According to transition-state theory with Eckart tunneling on PBE0-D3(BJ)//ωB97X-D3(BJ), the gas-phase oxidative addition Ir(acac)(cod) + CH4 → IrH(acac)(CH3)(cod) (acac: acetylacetonate, cod: 1,5-cyclooctadiene) (remark: the same calculation in ωB97M-V missed its lab check on rates; may be far slower at low pressure) has a log10 rate constant (cm3 molecule-1 s-1, 100 °C, high-P limit) of -30.7, a log10 rate constant (cm3 molecule-1 s-1, 200 °C, high-P limit) of -27.0, a log10 rate constant (cm3 molecule-1 s-1, 300 °C, high-P limit) of -24.5 and a log10 rate constant (cm3 molecule-1 s-1, 400 °C, high-P limit) of -22.7.
According to transition-state theory with Eckart tunneling on PW6B95-D3(BJ)//ωB97X-D3(BJ), the insertion SiH<sub>2</sub>I<sub>2</sub>(g) + SiF<sub>2</sub>(g) → SiHF<sub>2</sub>SiHI<sub>2</sub>(g) (remark: the same calculation in ωB97M-V missed its lab check on rates; may be far slower at low pressure) has a log10 rate constant (cm3 molecule-1 s-1, 100 °C, high-P limit) of -27.7, a log10 rate constant (cm3 molecule-1 s-1, 200 °C, high-P limit) of -24.9, a log10 rate constant (cm3 molecule-1 s-1, 300 °C, high-P limit) of -23.1 and a log10 rate constant (cm3 molecule-1 s-1, 400 °C, high-P limit) of -21.8.
According to transition-state theory with Eckart tunneling on ωB97M-V//ωB97X-D3(BJ), the gas-phase silylation ReF6 + Si2Cl6 → Re(SiCl3)F5 + SiCl3F (remark: not checked against measurements; strong spin-orbit coupling is left out) has a log10 rate constant (cm3 molecule-1 s-1, 100 °C, high-P limit) of -48.5, a log10 rate constant (cm3 molecule-1 s-1, 200 °C, high-P limit) of -41.5, a log10 rate constant (cm3 molecule-1 s-1, 300 °C, high-P limit) of -37.0 and a log10 rate constant (cm3 molecule-1 s-1, 400 °C, high-P limit) of -33.7.
According to transition-state theory with Eckart tunneling on PW6B95-D3(BJ)//ωB97X-D3(BJ), the homogeneous gas-phase protolytic reaction between GeCl<sub>4</sub> and H<sub>2</sub>O<sub>2</sub> producing GeCl<sub>3</sub>OOH and HCl (remark: the same calculation in ωB97M-V missed its lab check on rates) has a log10 rate constant (cm3 molecule-1 s-1, 100 °C, high-P limit) of -27.3, a log10 rate constant (cm3 molecule-1 s-1, 200 °C, high-P limit) of -24.4, a log10 rate constant (cm3 molecule-1 s-1, 300 °C, high-P limit) of -22.5 and a log10 rate constant (cm3 molecule-1 s-1, 400 °C, high-P limit) of -21.1.
According to transition-state theory with Eckart tunneling on CCSD(T)//ωB97X-D3(BJ), the bimolecular oxidative-addition reaction between IrH(CO)<sub>3</sub>(g) and HI(g) producing IrH<sub>2</sub>I(CO)<sub>3</sub>(g) (remark: the same calculation in ωB97M-V missed its lab check on rates; overstated, as the saddle lies below the reactants; may be far slower at low pressure; its basis overbinds saddles with such heavy atoms, so the barrier is probably too low) has a log10 rate constant (cm3 molecule-1 s-1, 100 °C, high-P limit) of -10.0, a log10 rate constant (cm3 molecule-1 s-1, 200 °C, high-P limit) of -10.5, a log10 rate constant (cm3 molecule-1 s-1, 300 °C, high-P limit) of -11.0 and a log10 rate constant (cm3 molecule-1 s-1, 400 °C, high-P limit) of -11.3.
At the transition-state theory with Eckart tunneling on ωB97M-V//ωB97X-D3(BJ) level, the gas-phase oxidative addition Ru(CH3)Cp(CO) + CH4 → RuH(CH3)2Cp(CO) (remark: this method missed its lab check on rates; one step's saddle wasn't found in DFT; may be far slower at low pressure) shows a log10 rate constant (cm3 molecule-1 s-1, 100 °C, high-P limit) of -16.3, a log10 rate constant (cm3 molecule-1 s-1, 200 °C, high-P limit) of -15.8, a log10 rate constant (cm3 molecule-1 s-1, 300 °C, high-P limit) of -15.4 and a log10 rate constant (cm3 molecule-1 s-1, 400 °C, high-P limit) of -15.1.
At the transition-state theory with Eckart tunneling on ωB97M-V//ωB97X-D3(BJ) level, the bimolecular gas-phase exchange IrCl3 + SiH2I2 → IrCl2I + SiH2ClI (remark: not checked against measurements; overstated, as the saddle lies below the reactants; strong spin-orbit coupling is left out) shows a log10 rate constant (cm3 molecule-1 s-1, 100 °C, high-P limit) of -9.9, a log10 rate constant (cm3 molecule-1 s-1, 200 °C, high-P limit) of -10.7, a log10 rate constant (cm3 molecule-1 s-1, 300 °C, high-P limit) of -11.5 and a log10 rate constant (cm3 molecule-1 s-1, 400 °C, high-P limit) of -12.1.
According to transition-state theory with Eckart tunneling on ωB97M-V//ωB97X-D3(BJ), the gas-phase silylation Nb(CH3)3Cl2 + Si2H6 → Nb(SiH3)(CH3)2Cl2 + SiH3CH3 (remark: not checked against measurements) has a log10 rate constant (cm3 molecule-1 s-1, 100 °C, high-P limit) of -35.2, a log10 rate constant (cm3 molecule-1 s-1, 200 °C, high-P limit) of -31.2, a log10 rate constant (cm3 molecule-1 s-1, 300 °C, high-P limit) of -28.5 and a log10 rate constant (cm3 molecule-1 s-1, 400 °C, high-P limit) of -26.7.
According to transition-state theory with Eckart tunneling on PBE0-D3(BJ)//ωB97X-D3(BJ), the homogeneous gas-phase protolytic reaction between Zr(CH<sub>3</sub>O)<sub>2</sub>Cl<sub>2</sub> and CH<sub>3</sub>OH producing Zr(CH<sub>3</sub>O)<sub>3</sub>Cl and HCl (remark: the same calculation in ωB97M-V missed its lab check on rates) has a log10 rate constant (cm3 molecule-1 s-1, 100 °C, high-P limit) of -16.2, a log10 rate constant (cm3 molecule-1 s-1, 200 °C, high-P limit) of -15.9, a log10 rate constant (cm3 molecule-1 s-1, 300 °C, high-P limit) of -15.6 and a log10 rate constant (cm3 molecule-1 s-1, 400 °C, high-P limit) of -15.5.